Simulation summary

Calculations on Pt3Ni4 (R3) with EAM (force field) yield a volume per atom of 12.3 Å^3/atom.